formula  space group  case  functional  result
ordered InTe0.5S0.5  Ima2, orthorhombic  -  PBEsol  atomic volume 27.7 Å³/atom
Ba3Sr3Ca  P6_3/m, hexagonal  Na_Ca, doped with 25% sodium  HSE06  density of states N(E) averaged over approximately EF ± 0.4 eV 1.208 states/eV per atom
IrPdSi2 (010) surface  Pmc2_1, orthorhombic  12.1-Å-thick slab  r²SCAN  surface energy σ 1.97 J/m^2
Pt2Pd8MgInGe2  I4/mmm  -  r²SCAN  density of states N(E) averaged over approximately EF ± 0.4 eV 0.575 states/eV per atom; mixing enthalpy with respect to P4/mmm PtPd4InGe and P4/mmm PtPd4MgGe -2.090 meV per atom